Calculated properties

We ran LDA on MgZn5STe4Se [Pm, monoclinic] (remark: doubtful: it includes the strain energy of another functional's geometry) and found that its formation energy per atom is -0.44 eV/atom.